Simulation summary

- gas-phase ion-pair formation e⁻ + GeCl3(SMe) → GeCl2(SMe)⁺ + Cl⁻ + e⁻: B2GP-PLYP-D3(BJ)//ωB97X-D3(BJ) (remark: not checked against measurements) reaction threshold energy from thermochemistry at 0 K 7.85 eV
- gas-phase dissociative electron attachment e⁻ + BH2(NHMe) → BH2 + NHMe⁻: CCSD(T)//ωB97X-D3(BJ) (remark: not checked against measurements) reaction threshold energy from thermochemistry at 0 K 5.42 eV
- gas-phase ion-pair formation e⁻ + AsH2(OEt) → AsH(OEt)⁺ + H⁻ + e⁻: CCSD(T)//ωB97X-D3(BJ) (remark: not checked against measurements) reaction threshold energy from thermochemistry at 0 K 10.03 eV
- the gas-phase dissociative electron attachment e⁻ + CF2ClBr → CF2Cl + Br⁻: r2SCAN-D4//ωB97X-D3(BJ) (remark: not checked against measurements) reaction threshold energy from thermochemistry at 0 K -0.67 eV
- electron-impact cracking of TiBr₄ gas to TiBr₃⁺ + Br + 2e⁻: ωB97M-V//ωB97X-D3(BJ) (remark: not checked against measurements) reaction threshold energy from thermochemistry at 0 K 11.78 eV
- EI fragmentation pathway CdS + e⁻ → Cd⁺ + S + 2e⁻ (gas phase): ωB97M-V//ωB97X-D3(BJ) (remark: not checked against measurements) reaction threshold energy from thermochemistry at 0 K 9.85 eV
- gas-phase dissociative electron attachment e⁻ + Mg(NEt2)(OH) → Mg(OH)⁻ + NEt2: B2GP-PLYP-D3(BJ)//ωB97X-D3(BJ) (remark: not checked against measurements) reaction threshold energy from thermochemistry at 0 K 1.95 eV
- electron-impact cracking of MnH₂ gas to MnH⁺ + H + 2e⁻: ωB97M-V//ωB97X-D3(BJ) (remark: not checked against measurements) reaction threshold energy from thermochemistry at 0 K 10.04 eV